First-principles data

According to transition-state theory on optB88-vdW//r2SCAN+rVV10, tetrakis(dimethylamido)hafnium adsorbed on a full inhibitor layer of ethanol (bound by EtOH + OH* → C2H5O* + H2O; 3.4 per nm²) on amorphous MoO3 with an OH density of 4.1 nm⁻², as a model of native Mo oxide (cell footprint 1.46 nm²) (remark: not checked against measurements; its electronic state is in doubt; one patch of a glass that a learned potential made; with estimated vibrations) has an Arrhenius activation energy of molecular desorption at 250 °C of 1.74 eV, a log10 of the first-order rate constant for molecular desorption in s⁻¹ at 150 °C of -0.3, a log10 of the first-order rate constant for molecular desorption in s⁻¹ at 250 °C of 3.7 and a log10 of the first-order rate constant for molecular desorption in s⁻¹ at 350 °C of 6.3.
At the rev-vdW-DF2 level, the reaction Si2H6* → 2 SiH3* on Ni/Si-terminated NiSi(111) precovered with 2.6 Si per nm² (1.16 nm² of surface per periodic cell) (remark: this method missed its lab check on clean surfaces' barriers) shows an E_TS − E_IS, with the adsorbed reactant as initial state of 0.67 eV, a transition-state energy relative to the separately adsorbed products of 1.65 eV and a transition-state energy relative to the gas-phase reactant of 0.28 eV.
At the r2SCAN+rVV10 level, the etch step (*O)3Ti(OH) + HF(g) → (*O)3TiF + H2O(g) (HF replacing OH; Ti in place of the reacting Si atom) on (101) surface of α-cristobalite SiO2 with a single-silanol density of 4.9 nm⁻² (computational cell spanning 1.63 nm² in the surface plane) shows a post-reaction outward dipole of the simulation cell minus that of the pre-reaction surface (any gas-phase product excluded) of 0.03 e Å.
At the harmonic transition-state theory on r2SCAN+rVV10//rev-vdW-DF2 level, the reaction tmeda* → CH3N(CH3)CH2CHN(CH3)CH3* + H* on Ni-terminated δ-Ni2Si(100) (axes b < a < c) (tmeda: tetramethylethylenediamine) (remark: the same calculation in rev-vdW-DF2 missed its lab check on barriers) shows a log10 of the forward rate constant in s⁻¹ at 200 °C of 3.0, a log10 of the forward rate constant in s⁻¹ at 300 °C of 4.8, a log10 of the forward rate constant in s⁻¹ at 400 °C of 6.2, a log10 of the backward rate constant in site⁻¹ s⁻¹ at 300 °C and unit coverages of 6.2 and a log₁₀ of the surface reaction probability per collision from the gas phase at 300 °C of 0.0.
At the LAK ΔSCF on r2SCAN geometries level, a Ga atom (neighbours O at 1.85, 1.85 and 1.87 Å; H at 1.61 Å; nearest metal Zn at 2.93 Å; 1.61 Å from the defect) at an O vacancy holding one H (charge -1; as H on metal; the missing O was bonded to 1 Ga and 2 Zn; nearest metals Ga at 1.7 Å, Zn at 1.9 Å, Zn at 2.1 Å, Ga at 3.2 Å and Ga at 3.6 Å) in non-crystalline InGaZnO4 (remark: not checked against measurements; a learned potential made the glass; it may ionize in a larger cell; metals trap two of the electrons, and in HSE06 such forms are almost never as stable as charge +1; without the cell's charged background, about 0.2 eV higher per unit of positive charge) shows a Ga 2p chemical shift in binding energy, referenced to the average of all Ga sites in the defect-free film of -0.04 eV.
At the optB88-vdW//r2SCAN+rVV10 level, the reaction [C5H7O2]* + Hf(NMe2)4 → NMe2* + [C5H7O2]Hf(NMe2)3* (Hf(NMe2)4 = tetrakis(dimethylamido)hafnium) at a full inhibitor layer of acetylacetone (enol) (bound by Hacac → C5H7O2* + ½ H2; 3.3 per nm²) on clean Mo(110) surface (cell footprint 1.54 nm²) (remark: not checked against measurements; a higher saddle may lie on the way; an unconfirmed saddle) shows an E_TS − E(separated reactants) of 2.08 eV and an activation energy E_a referenced to the adsorbed state of 3.02 eV.
At the r2SCAN ΔSCF on r2SCAN+rVV10 geometries level, a surface Hf atom (bonded to 6 O, and to Co of the adsorbate; 1.6 Å below the adsorbate-free surface's top heavy atom) beside intact adsorbed CoCp(CO)2 on HfO2(-111) (monoclinic, hydroxylated, 2.3 terminal OH nm⁻² + 2.3 bridging OH nm⁻²) (adsorbate coverage of 0.76 per nm²) (remark: its lab check passed, but had no case like this; a bond of the surface opens; less sure for a transition metal in a compound) shows an initial-state component of the Hf 4f7/2 binding energy shift with respect to the substrate line of 0.25 eV.
At the rev-vdW-DF2 level, CH2C(C)CH* on Ru(0001) shows a d_min(C–Ru), adsorbate C to surface Ru of 1.95 Å, a d_max(C-C) within the adsorbate of 1.49 Å and a longest C-H bond length in the adsorbate of 1.10 Å.
At the ωB97M-V/C-PCM//B3LYP-D4 with no outer waters and a literature proton hydration energy level, the aqueous deprotonation reaction [La(OH)2(H2O)5]⁺ → [La(OH)3(H2O)4] + H⁺ (remark: the same calculation in ωB97M-V/SMD missed its lab check) shows an ionisation constant pKa at 25 °C of 13.7.
At the PBE0-D3(BJ)/SMD//B3LYP-D4 level, Si–Si bond oxidation in SiH(SiH3)F-SiH3 (Si cluster model) by aqueous HO2⁻ (3 extra explicit H2O, [etchant] = 1 M, multistep oxidation pathway) (remark: this method missed its lab check) shows a Gibbs energy of the fourth transition state relative to the separated reactants (Si-O forms, Si-Si breaks, O-O breaks and H transfer, 25 °C) of -10.4 kJ/mol and a product-complex free energy at 25 °C, referenced to the free reactants of -520.0 kJ mol⁻¹.
According to r2SCAN+rVV10, perovskite SrTiO3 with 1 Zn for Ti and 2 Ta for Ti in 4 formula units (lowest arrangement found, stress-free, space group P1, pseudocubic axes a ≤ b ≤ c) (remark: this method missed its lab check; functionals disagree on whether it's polar; the cell is polar, so this may be a frozen ferroelectric's response; omits the quantum motion that keeps real SrTiO3 non-polar) has a soft-mode frequency ω_s in the a direction of 22 cm^-1, a soft-mode wavenumber along b of 22 cm^-1, a wavenumber of the soft transverse optical phonon polarised along c of 22 cm^-1, a fraction of the a-axis ionic permittivity due to the soft mode of 0.89, a relative contribution of the soft mode to the lattice dielectric constant along b of 0.10 and a ratio of the soft-mode dielectric strength to the ionic permittivity along c of 0.71.
According to r2SCAN with semicore states, a Zn atom (bonded to 5 O at 1.95 to 2.29 Å) in a-In–Ga–Zn–O with cation ratio In:Ga:Zn = 2:3:1 (undefected host, quenched structure no. 2) (remark: such values missed their lab check; a learned potential made the glass) has a ⁶⁷Zn quadrupolar coupling constant C_Q of -23.3 MHz.
According to LDA, wurtzite Al0.75Sc0.25N with Lu on 2.08% of the cation sites (stress-free, one quasi-random Al35Sc12LuN48 cell, lowest unconstrained path found for polarization reversal in 48 formula units) (remark: not checked against measurements) has a switching barrier E_b of 74.5 meV per formula unit.
At the r2SCAN-D4//ωB97X-D3(BJ) level, the gas-phase dissociative ionization e⁻ + MoCp(allyl)(CO) → MoCp(allyl)⁺ + CO + 2 e⁻ (remark: not checked against measurements; a ground state's spin is unsure) shows a reaction threshold energy from thermochemistry at 0 K of 8.11 eV.
At the r2SCAN+rVV10 level, a 2-atom Ag cluster on 4H-SiC(0001), with one H on each top Si atom (lowest heaped or upright form) shows a d_min(Ag-Ag) in the cluster of 2.54 Å, a minimum distance to surface H atoms of 2.13 Å, a cluster net charge from Bader analysis of -0.04 e, a total Hirshfeld spin moment of the cluster of 0.0 μ_B and a binding energy of the cluster to the surface, relative to the free cluster in the same frozen geometry (positive if bound) of 0.63 eV.
At the DD-RSH-CAM level, an iron substitutional on boron in boron nitride [F-43m, No. 216] (remark: this method missed its lab check) shows a lowest stable charge state of -1 e.
According to RPBE//r2SCAN+rVV10, nickel (111) surface, bare before adsorption, with 19.2 × 10¹⁴ S atoms/cm² adsorbed (simulation cell with a 0.62 nm² cross-section parallel to the surface) (remark: a rebuilt layer, which a real surface needn't reach; its electronic state is in doubt; r2SCAN+rVV10 missed its lab check on level shifts) has an E_vac − E_F of 5.24 eV and a work function change relative to the unmodified surface of 0.32 eV.
According to r2SCAN + spin-orbit coupling + Boltzmann transport with a constant relaxation time, Y2Ni2Sn [Immm] (r2SCAN structure, axes a < b < c) (remark: the same calculation in r2SCAN missed its lab check on Hall coefficients for a constant mean free path; a component's sign depends on the scattering that is assumed) has an ordinary Hall coefficient R_0 at 295 K in a weak field parallel to a (negative for electron-like carriers) of -4.22 ×10⁻¹⁰ m³/C, a low-field Hall coefficient R_0 for H ∥ b at T = 295 K of -3.90 ×10⁻¹⁰ m³/C, a normal Hall coefficient at 295 K in a weak magnetic field parallel to c (negative for n-type conduction) of -0.510 ×10⁻¹⁰ m³/C and a direction-averaged ordinary low-field Hall coefficient R_H at 295 K (negative for electrons) of -2.88 ×10⁻¹⁰ m³/C.
According to r2SCAN, (Li, Sc)-codoped w-ZnO with Li on 8.33% and Sc on 8.33% of cation sites (0 GPa, Zn40Li4Sc4O48 quasirandom supercell, single configuration) (remark: not checked against measurements) has a longitudinal bulk acoustic wave velocity along the c axis, open circuit of 5.75 km/s.
According to CCSD(T)//ωB97X-D3(BJ), the reaction ClO3F(g) → ClO3(g) + F(g) (remark: not checked against measurements) has a BDE at 0 K of 2.72 eV.
According to PBE0-D3(BJ)//ωB97X-D3(BJ), the gas-phase dissociative ionization e⁻ + ZrCl(OMe) → Zr(OMe)⁺ + Cl + 2 e⁻ (remark: not checked against measurements; a ground state's spin is unsure) has a reaction threshold energy from thermochemistry at 0 K of 11.09 eV.
According to ωB97X-D3(BJ), the gas-phase formation of SiH2Cl2 and BH2Cl from SiHCl3 and BH3 via ligand exchange has a Si-H bond length in the first product (bond formed by the reaction) of 1.47 Å, a Si-H Mayer BO (bond formed, product 1) of 0.94 and a Hirshfeld partial charge on the Si atom of the first product of 0.35 e.
According to LAK, AlB2-type vanadium diboride [P6/mmm, No. 191] (remark: not checked against measurements) has a total Fermi surface area, summed over both spins of 42.6 Å⁻², a ⟨v_F⟩ of 5.73 ×10⁵ m/s and a density of states at the Fermi level of 0.401 states/(eV atom).
According to optB88-vdW//r2SCAN+rVV10, HfCl4 adsorbed on a full inhibitor layer of benzotriazole (bound by benzotriazole + NH2* → C6H4N3* + NH3; 3.4 per nm²), less one molecule per cell, on a-Si3N4 with an areal density of 4.3 per nm² for NH2 and 4.3 per nm² for NH (cell footprint 1.16 nm²) (remark: not checked against measurements; one patch of a glass that a learned potential made; the slab has a lower form) has a molecular adsorption energy (negative if bound) of -1.39 eV.
At the r2SCAN+rVV10 level, a single Rh adatom on diamond(111), with one H on each top C atom shows a d_TS(ad–H), shortest, lowest-barrier hop of 1.57 Å, a h_TS of the easiest hop (zero at the clean surface's outermost atom) of 1.03 Å, a Bader charge at the transition state for the most favourable hop of 0.03 e and an absolute value of the Hirshfeld-projected spin moment on the adatom, easiest-hop TS of 0.89 μ_B.
According to r2SCAN, substitutional F on the O site in amorphous Ga-Zn-O (Ga:Zn = 1:5) (on a host O site, original nearest neighbours Ga (1.80 Å), Ga (1.82 Å) and Zn (1.96 Å)) (remark: a learned potential made the glass; not checked against measurements; one site in one model; a lower form of another sort isn't counted) has a ΔE_rxn of O vacancy filling (½F2 reference, charge 0 → +1, E_F = E_C, negative when favored) of -3.77 eV and a ΔE_rxn of O vacancy filling (½F2 reference, charge +2 → +1, E_F = E_C, negative when favored) of -4.75 eV.
According to RPBE//rev-vdW-DF2, the reaction CH2NH2* → CH2* + NH2* on Si-terminated IrSi(011) (axes b < a < c) has an E_TS − E_IS, with the adsorbed reactant as initial state of 0.70 eV.
At the r2SCAN+rVV10 level, the 12-cation-layer unsupported (100) slab of anatase TiO2 (space group I41/amd) (bare surfaces) (remark: not checked against measurements) shows a ⟨d_bond⟩ in cation layer 1 from the higher-E_vac face of 1.881 Å, a ⟨d_bond⟩ in cation layer 2 from the higher-E_vac face of 1.951 Å, a ⟨d_bond⟩ in cation layer 3 from the higher-E_vac face of 1.937 Å, a ⟨d_bond⟩ in cation layer 4 from the higher-E_vac face of 1.949 Å, a ⟨d_bond⟩ in cation layer 5 from the higher-E_vac face of 1.943 Å and a ⟨d_bond⟩ in cation layer 6 from the higher-E_vac face of 1.945 Å.
At the LAK on r2SCAN geometries level, a Ga atom (neighbours O at 1.82, 1.85 and 1.87 Å; H at 1.59 Å; nearest metal Zn at 3.03 Å; 1.59 Å from the defect) at an O vacancy holding one H (charge -1; as H on metal; the missing O was bonded to 1 In, 1 Ga and 2 Zn; nearest metals In at 1.9 Å, Ga at 1.9 Å, Zn at 2.4 Å, Zn at 2.4 Å and Zn at 3.4 Å) in a-In–Ga–Zn–O with cation ratio In:Ga:Zn = 2:1:3 (remark: such values missed their lab check; a learned potential made the glass; it may ionize in a larger cell; metals trap two of the electrons, and in HSE06 such forms are almost never as stable as charge +1) shows a ⁷¹Ga quadrupole coupling C_Q (eQV_zz/h) of 13.6 MHz and an EFG asymmetry parameter η of 0.66.
According to r2SCAN, MgO [Fm-3m] (in shear on (110) along [1-10], other stresses relaxed) has a bond distance r_Mg–O (bond with the largest elongation, shear strain 0%) of 2.098 Å, a bond distance r_Mg–O (bond with the largest elongation, shear strain 1.4%) of 2.113 Å, a bond distance r_Mg–O (bond with the largest elongation, shear strain 3.5%) of 2.137 Å, a bond distance r_Mg–O (bond with the largest elongation, shear strain 7%) of 2.182 Å, a bond distance r_Mg–O (bond with the largest elongation, shear strain 10.5%) of 2.232 Å and a bond distance r_Mg–O (bond with the largest elongation, shear strain 14%) of 2.287 Å.
According to r2SCAN, P trapped at a vacancy of Al in scandium trialuminide [Pm-3m, No. 221] (remark: not checked against measurements) has a log10 of the vacancy-to-host-atom ratio at which half of the phosphorus is trapped at 100 °C of -41.7, a log10 of the vacancy-to-host-atom ratio at which half of the phosphorus is trapped at 400 °C of -23.4 and a log10 of the vacancy-to-host-atom ratio at which half of the phosphorus is trapped at 800 °C of -15.0.
At the r2SCAN ΔSCF level, an O atom (of a hydroxyl; neighbours In at 2.20 Å (which has 5 O), In at 2.27 Å (6 O), In at 2.42 Å (6 O); H at 0.970 Å; 0.97 Å from the defect) at interstitial H (charge +1; as a hydroxyl; nearest metals In at 2.6 Å, In at 2.7 Å, In at 2.7 Å, Zn at 2.8 Å and Ga at 3.2 Å) in a-In–Ga–Zn–O with cation ratio In:Ga:Zn = 2:1:1 (remark: a learned potential made the glass; without the cell's charged background, about 0.2 eV higher per unit of positive charge) shows an O 1s chemical shift in binding energy, referenced to the average of all O sites in the defect-free film of 2.20 eV.